Computed values

crystal & case & functional & remark & result \\
\hline
amorphous In-Zn oxide (In:Zn = 1:2) & Zn atom (bonded to 4 O; 2.37 Å from the defect) at interstitial H (charge +1; as a hydroxyl; nearest metals Zn at 2.4 Å, Zn at 2.4 Å, Zn at 2.5 Å, Zn at 2.6 Å and In at 2.8 Å) & r2SCAN & such values missed their lab check; a learned potential made the glass; the sign means little, as η is near 1 & C_Q (e²qQ/h) of ⁶⁷Zn -18.3 MHz; EFG asymmetry parameter η 0.93 \\
amorphous Ga-Zn oxide (Ga:Zn = 2:1) & Zn atom (bonded to 4 O; 3.43 Å from the defect) at interstitial H (charge -1; as a hydroxyl; nearest metals Ga at 2.4 Å, Zn at 2.5 Å, Ga at 2.7 Å, Zn at 2.8 Å and Ga at 2.9 Å) & LAK on r²SCAN geometries & such values missed their lab check; a learned potential made the glass; metals trap two of the electrons; includes a lasting rearrangement of the glass & C_Q (e²qQ/h) of ⁶⁷Zn -18.2 MHz \\
amorphous In-Ga-Zn-O (In:Ga:Zn = 1:3:6) & Zn atom (bonded to 4 O; 3.50 Å from the defect) at an O vacancy (charge 0; the missing O was bonded to 1 In, 1 Ga and 2 Zn; nearest metals Zn at 1.6 Å, Zn at 1.7 Å, In at 2.2 Å, Ga at 2.4 Å and Zn at 2.8 Å) & r2SCAN & such values missed their lab check; a learned potential made the glass & C_Q (e²qQ/h) of ⁶⁷Zn 12.8 MHz; EFG asymmetry parameter η 0.66 \\
amorphous gallium zinc oxide with an atomic Ga:Zn ratio of 1:2 & Zn atom (with a share of the trapped electrons; neighbours O at 1.96, 2.00 and 2.17 Å; nearest metal Ga at 2.47 Å; 1.97 Å from the defect) at an O vacancy (charge 0; the missing O was bonded to 1 Ga and 3 Zn; nearest metals Ga at 1.4 Å, Zn at 2.0 Å, Zn at 2.4 Å, Zn at 2.5 Å and Ga at 3.4 Å) & LAK on r²SCAN geometries & such values missed their lab check; a learned potential made the glass; includes a lasting rearrangement of the glass & C_Q (e²qQ/h) of ⁶⁷Zn 21.6 MHz; EFG asymmetry parameter η 0.57 \\